Formula; Space group; Case; Functional; Remark; Result
RuAl; Pm-3m, #221; argon incorporated on the ruthenium sublattice; DFT-r2SCAN; -; "relaxation volume (216-site supercell) 12.9 Å³; distance from the defect atom to the nearest Al atom 2.80 Å; Bader charge of the Ar defect atom -0.27 e"
α-cristobalite SiO2(101) with 4.9 Q³ silanols/nm²; -; "C atom (in C6H17N2OZr; bonded to 3 H and C; one of 2 alike) of the adsorbed product of the step O-Zr(NEtMe)3* + H2O → O-Zr(NEtMe)2(OH)* + HNEtMe (earlier: Zr(NEtMe)4 binds at O-H and loses NEtMe as HNEtMe), coverage 0.61 × 10¹⁴ cm⁻²"; PBEsol ΔSCF on r²SCAN+rVV10 geometries; "its lab check passed, but had no case like this; the product may have lower forms"; core-level C 1s binding energy (from the vacuum level of the adsorbate-free surface, calibrated to one measured line) 289.72 eV